r2SCAN+rVV10 gives monoclinic zirconium triselenide (001) on top of cubic ScNiBi(110) an interfacial work of separation of 1.06 J/m^2, a closest atomic contact across the interface of 2.36 Å and an interface dipole of 0.76 eV.
r2SCAN+rVV10 gives defect chalcopyrite zinc aluminum telluride (100) on top of hexagonal molybdenum diselenide (0001) an interfacial work of separation of 0.16 J/m^2, a closest atomic contact across the interface of 3.62 Å and an interface dipole of -0.09 eV.
r2SCAN+rVV10 predicts that tetragonal PdHg(110) on top of orthorhombic Ir$_2$Si(001) has an interfacial work of separation of 2.66 J/m^2, a closest atomic contact across the interface of 2.35 Å and a work function of PdHg minus that of Ir$_2$Si of -0.47 eV.
r2SCAN+rVV10 predicts that tetragonal Zr$_5$Te$_4$(110) on top of cubic iridium(100) has an interfacial work of separation of 2.87 J/m^2, a closest atomic contact across the interface of 2.56 Å and a work function of Zr$_5$Te$_4$ minus that of Ir of -2.08 eV.